formula; space group; case; theory; remark; result
bare monoclinic ZrO2(-111); -; "N atom (bonded to 2 C and Si, and to Zr of the surface; one of 2 alike) of intact adsorbed SiMe2(NMe2)2, coverage 0.75 per nm²"; r²SCAN+rVV10; -; "min. N-C bond distance 1.48 Å; N-C bond length (max) 1.49 Å; bond length d(N-Si) 1.80 Å; nitrogen–zirconium bond distance to the surface 2.54 Å; vertical position with respect to the top non-H surface atom prior to adsorption 1.7 Å"
sinoite (disilicon dinitride oxide); -; antisite N on the O sublattice, energetically preferred configuration in each charge state; HSE06; not checked against measurements; "relaxation volume for q = -1, E_F at the VBM 4.1 Å3; charge-state -1 relaxation volume, Fermi level pinned to the conduction band edge -5.2 Å3; biaxial strain coefficient of the formation energy ((001) plane, tensile strain positive) in charge state -1, Fermi energy at the valence-band maximum -100 meV/%; slope of defect formation energy vs. tensile strain, uniaxial stress along [100], charge -1, Fermi level at the valence band edge -91 meV/%"
amorphous InGaZnO4 quenched at 270 K/ps; -; "Zn atom (bonded to 5 O; 3.74 Å from the defect) at interstitial H (charge -1; as a hydroxyl; nearest metals Zn at 2.6 Å, In at 2.6 Å, In at 2.7 Å, Ga at 3.0 Å and In at 3.4 Å)"; r²SCAN; "such values missed their lab check; a learned potential made the glass; metals trap two of the electrons, and in HSE06 such forms are almost never as stable as charge +1"; "⁶⁷Zn NQCC (C_Q) 19.7 MHz; η_Q 0.89"
O-deficient orthorhombic Pca2_1 HfO2 with uncompensated vacancies on 3.12% of the O sites; -; single-domain (111)-oriented film, 0% biaxial strain, Hf32O62 supercell, axis 1 along the long axis, axis 3 along the polarization referenced to fluorite; LDA; not checked against measurements; d33,f along the film normal -1.45 pm/V
o-hafnium oxide; Pca21; F substituting for O adjacent to an O monovacancy, at the global minimum of its migration energy profile; PBEsol; "the pair may not be bound; a rival form or path lies close; not checked against measurements"; "relaxation volume for q = +3, E_F at the VBM 2.0 Å3; charge-state +3 relaxation volume, Fermi level pinned to the conduction band edge 7.4 Å3"
Cu monomer on a monolayer of Ru strained pseudomorphically to Mo(110); -; -; PBEsol; "the same calculation in r2SCAN+rVV10 missed its lab check on metal adatoms; the added element's arrangement is assumed"; adatom adsorption energy, E_ads = E(slab+atom) − E(slab) − E(atom) -3.644 eV
zinc-blende boron phosphide; F-43m; C substituting for P, defect charge -1, carrier-phonon scattering not included; HSE06 (partly with r²SCAN force constants) + T-matrix and Boltzmann transport; "the same calculation in r2SCAN missed its lab check on dopants that give free carriers; from a small supercell, whose images affect the defect strongly"; "lattice contribution to the thermal conductivity at 300 K with 1 × 10¹⁷ defects per cm³ 535 W/m-K; 300 K lattice thermal conductivity at a defect density of 1E18 cm-3 533 W/m-K; k_L (300 K, defect conc. 1e19 cm⁻³) 513 W/m-K; κ_ph (T = 300 K, N_def = 1 × 10²⁰ cm⁻³) 400 W/m-K; lattice thermal conductivity at 300 K for a defect concentration of 1 × 10²¹ cm⁻³ 196 W/m-K"
Cu; Fm-3m; solute Mo on the (111) surface, unreconstructed, with the A step (close-packed, with a square microfacet), on the vicinal (557) surface with terraces 12.4 Å wide, one Mo per 7.6 Å of step, with Mo as an adatom on the terrace, in an hcp hollow; PBEsol; "not checked against measurements; on a coarse k-mesh"; energy above the most favorable adatom position on the terrace 0.02 eV
indium nitride; -; F substituting for N, charge state +2; HSE06; -; "F–In distance to the 3 nearest In neighbors 2.39 Å; F–In bond-stretching force constant (3 nearest In neighbours) 0.2 eV/Å²; F–In distance (4th nearest In atom) 2.50 Å; k_stretch(F–In) for the 4th nearest In -0.5 eV/Å²"
pair of neutral Zn and Sb atoms in vacuum; -; lowest state found, E(AB) − E(A) − E(B); scalar-relativistic r²SCAN; not checked against measurements; "potential energy of interaction with the atoms 0.3 Å apart 9372.0 eV; potential energy of interaction with the atoms 0.35 Å apart 6290.6 eV; potential energy of interaction with the atoms 0.4 Å apart 4423.5 eV; potential energy of interaction with the atoms 0.45 Å apart 3151.5 eV; potential energy of interaction with the atoms 0.5 Å apart 2242.0 eV; potential energy of interaction with the atoms 0.6 Å apart 1215.7 eV"
HZO; Pc; O monovacancy adjacent to H at an interstitial site, polar orthorhombic phase, Hf and Zr in alternate (001) planes, charge -3, on the O site with 2 Zr at 2.04 to 2.16 Å and 1 Hf at 2.13 Å, atom: Hf with 1 H at 2.04 Å and 6 O at 2.04 to 2.22 Å, 2.0 Å from the defect; r²SCAN ΔSCF; "such values missed their lab check, which had only other elements; the frozen core may make Hf's shifts 10 to 20% too large"; initial-state contribution to the Hf 4f core-level shift relative to the perfect crystal -0.28 eV
aluminum nitride; -; H at an interstitial site adjacent to H at an interstitial site, energetically preferred configuration in each charge state; DD-r²SCAN; not checked against measurements; "Ω_rel at q = 0 4.6 Å3; dE_f/dε for biaxial strain in the (001) plane, tension positive, q = 0 -84 meV/%; dE_f/dε (uniaxial stress ∥ [100], tensile ε > 0, q = 0) -30 meV/%"
Ir/Ir(111), single adatom at an A-type step with alternating Ir and Ag edge atoms; -; -; transition-state theory on PBEsol with r²SCAN+rVV10's prefactor; "the same calculation in r2SCAN+rVV10 missed its lab check on barriers; the adatom is metastable, as it's lower once it enters or rearranges the surface; the added element's arrangement is assumed"; "ledge-diffusion hop rate per path along the step bottom at 25 °C 1.9e-10 s⁻¹; ledge-diffusion hop rate per path along the step bottom at 100 °C 5.5e-06 s⁻¹; ledge-diffusion hop rate per path along the step bottom at 250 °C 0.70 s⁻¹; ledge-diffusion hop rate per path along the step bottom at 400 °C 470 s⁻¹"
gas-phase silylation reaction SiH(CH3)3 + SiH4 → CH3Si(CH3)2SiH3 + H2; -; -; transition-state theory with Eckart tunneling on CCSD(T)//ωB97X-D3(BJ); not checked against measurements; "log₁₀[k_∞(100 °C)/(cm³ molec⁻¹ s⁻¹)] -57.1; log₁₀[k_∞(200 °C)/(cm³ molec⁻¹ s⁻¹)] -47.7; log₁₀[k_∞(300 °C)/(cm³ molec⁻¹ s⁻¹)] -41.5; log₁₀[k_∞(400 °C)/(cm³ molec⁻¹ s⁻¹)] -37.1"
gas-phase reaction RuHF2 → RuF + HF; -; -; r²SCAN-D4//PBE0-D3(BJ); "not checked against measurements; spin-orbit coupling is treated only roughly"; reaction enthalpy change, ΔH_rxn (298 K) 233.3 kJ mol⁻¹
reaction of the H2PO4⁻ anion with Hf(OH)3–OHf(OH)3 (model compound for HfO2) that cleaves the Hf–O linkage in water; -; 3 additional explicit waters, etchant concentration 1 mol/L, via initial coordination of the entering group to the metal; LC-ωPBE-D3(BJ)/SMD//B3LYP-D4; "this method missed its lab check; includes the metal's uptake of water; the metal may hold too few waters; forms with a further bridge, which can be much lower, were left out"; Gibbs free energy of the product complex relative to the separated reactants at 25 °C -69.7 kJ mol⁻¹
gaseous Nb(OH); -; name: hydroxoniobium; ωB97M-V//ωB97X-D3(BJ); -; 2S+1 (ground state) 5
In2O3 in the amorphous phase; -; "O atom (bonded to 3 In; 3.01 Å from the defect) at an O vacancy (charge 0; the missing O was bonded to 4 In; nearest metals In at 1.6 Å, In at 2.1 Å, In at 2.1 Å and In at 2.7 Å)"; r²SCAN; "not checked against measurements; a learned potential made the glass; it may ionize in a larger cell; with the core hole its sign may differ"; "initial-state O 1s core-level binding energy shift relative to the O average in the defect-free film -0.14 eV; ΔE_B(O 1s, initial state) with respect to the same site in the defect-free cell -0.25 eV"
amorphous In-Ga-Zn oxide (In:Ga:Zn = 2:1:1); -; "In atom (with a share of the trapped electrons; neighbours O at 2.13, 2.28, 2.32 and 2.37 Å; nearest metal Ga at 2.81 Å; 1.89 Å from the defect) at an O vacancy (charge 0; the missing O was bonded to 2 In and 1 Ga; nearest metals Ga at 1.6 Å, In at 1.9 Å, In at 2.6 Å, Zn at 2.7 Å and Zn at 2.9 Å)"; r²SCAN; a learned potential made the glass; sphere-projected s population difference for the same atom (defective minus defect-free) 0.13
Ru(0001), with a full layer of H in fcc hollows; -; "band of the in-plane vibration of H bonded to three Ru (the higher in wavenumber of 2 such; 6 modes per cell), 1.0 nm² cell"; PBEsol; not checked against measurements; integrated IR absorption intensity per cell, polarised along the surface normal 0.0 km/mol
atomic F adsorbed on Al/Co-terminated CoAl(110); -; -; detailed balance with unit sticking on optB88-vdW//rev-vdW-DF2; the same calculation in rev-vdW-DF2 missed its lab check on binding energies; "log10 of the desorption rate constant in s⁻¹ at 200 °C -35.8; log10 of the desorption rate constant in s⁻¹ at 300 °C -27.1; log10 of the desorption rate constant in s⁻¹ at 400 °C -20.9"
polar orthorhombic (Pca21) HfO2 with N on 3.12% of the anion sites and compensating vacancies on 1.56% of the O sites; -; stress-free, Hf32O61N2 cell, uniform polarization reversal through the tetragonal structure; HSE06 on r²SCAN+rVV10 geometries; -; calculated band gap E_g (at the transition state) 5.0 eV
otherwise H-covered Si(001)-2×1; -; reaction SiH4(g) → SiH3* + H* (dissociative adsorption) at neighbouring atoms of two dimers in one row (bare Si and bare Si), 2.36 nm² cell; r²SCAN+rVV10; the saddle may be that of another motion; "ZPE shift of the forward reaction barrier, from the adsorbed state -0.03 eV; zero-point vibrational contribution to the energy of the activated complex, relative to the separated reactants 0.00 eV"
amorphous In-Ga-Zn-O (In:Ga:Zn = 4:2:3); -; "O atom (neighbours Ga at 1.87 Å (which has 4 O), Zn at 2.04 Å (4 O), In at 2.19 Å (6 O), In at 2.23 Å (6 O); 2.38 Å from the defect) at interstitial H (charge -1; as H on metal; nearest metals In at 1.8 Å, Zn at 1.8 Å, Ga at 2.8 Å, In at 2.9 Å and Zn at 3.0 Å)"; r²SCAN ΔSCF; "not checked against measurements; a learned potential made the glass; usually not the lowest form at this charge; without the cell's charged background, about 0.2 eV higher per unit of positive charge"; O 1s core-level binding energy shift relative to the O average in the defect-free film 0.17 eV
uncovered MgO (100) crystal face; -; etch step PF3(g) → F (on 2 Mg) + PF2 (on 2 Mg and 1 O) (PF3 breaking its P-F bond), computational cell spanning 1.41 nm² in the surface plane; r²SCAN+rVV10; "the product is barely a minimum; charges from the smooth valence density"; overall Bader (AIM) charge on the atoms of gas-phase origin with the products adsorbed on the surface -0.23 e
Ge–Ge bond scission by NH2O⁻ in water for the germanium model cluster Ge(GeH3)(OH)2–GeH3; -; microsolvated by 3 extra waters, 1 mol/L etchant, associative route; PBE0-D3(BJ)/SMD//B3LYP-D4; "this method missed its lab check; the change with temperature is unreliable; ωB97M-V's barriers for Ge and SiGe are far above those from measured etch rates"; log10 of the per-bond transition state theory rate in s⁻¹ at 80 °C in 1 M etchant 1.1
the gas-phase reaction Ru(Me-amd)2(CO)2 → Ru(Me-amd)2(CO) + CO; -; Me-amd: N,N'-dimethylacetamidinato; a collision-limit estimate on r²SCAN-D4//PBE0-D3(BJ); not checked against measurements; "log10 k_∞ (s⁻¹), upper bound, 200 °C -3.7; log10 k_∞ (s⁻¹), upper bound, 300 °C 0.1; log10 k_∞ (s⁻¹), upper bound, 400 °C 2.9"
amorphous SiO2 with 4.1 OH per 100 Å² of surface; -; "reaction O-H* + HfI4 → O-HfI3* + HI at a full inhibitor layer of bis(dimethylamino)dimethylsilane (bound by SiMe2(NMe2)2 + H* → SiC4H12N* + C2H7N; 2.1 per nm²), cell footprint 1.45 nm²"; ωB97M-V//r²SCAN+rVV10; "not checked against measurements; one patch of a glass that a learned potential made; the slab has a lower form"; "transition-state energy relative to the separated reactants -0.37 eV; barrier height measured from the adsorbed state 0.76 eV; ΔE‡ shift of the TS level by the inhibitor (inhibited − uninhibited, best site on each) 0.46 eV; reaction energy from the separated reactants to the adsorbed products -0.61 eV; ΔE, separated reactants → separated products -0.90 eV"
wurtzite-structure AlN containing 16.7 at.% zinc and 8.33 at.% vanadium relative to total cations; -; 0 GPa, Al36Zn8V4N48 quasirandom supercell, single configuration; HSE06; -; "κ_⊥ (static, perpendicular to c, fixed strain) 9.50; c-axis static dielectric constant, strain-clamped 11.35"
the gas-phase oxidative addition Rh(CH2CHCH2)(CO) + H2O → RhH(CH2CHCH2)(OH)(CO); -; -; transition-state theory with Eckart tunneling on ωB97M-V//ωB97X-D3(BJ); "this method missed its lab check on rates; may be far slower at low pressure"; "log₁₀[k_∞(100 °C)/(cm³ molec⁻¹ s⁻¹)] -21.0; log₁₀[k_∞(200 °C)/(cm³ molec⁻¹ s⁻¹)] -19.5; log₁₀[k_∞(300 °C)/(cm³ molec⁻¹ s⁻¹)] -18.5; log₁₀[k_∞(400 °C)/(cm³ molec⁻¹ s⁻¹)] -17.7"
Si0.5Ge0.5(100)-(2×1) surface, each dimer atom capped by one Cl; -; "etch step (*Ge)(*Si)SiCl2 + Cl2(g) → (*Si)SiCl3 + *GeCl (Cl2 breaking the Si-Ge back bond; once the site has reacted with 1 Cl2), simulation cell with a 1.22 nm² cross-section parallel to the surface"; ωB97M-V//r²SCAN+rVV10; "not checked against measurements; includes the strain of a crowded layer; one random arrangement of the alloy; other bonds change too"; reaction energy from the separated reactants to the product, at the best site found -2.47 eV
Σ59 (553)[1-10] symmetric tilt grain boundary in CsCl-type RhAl; -; -; PBEsol; not checked against measurements; interfacial work of separation 3.35 J/m²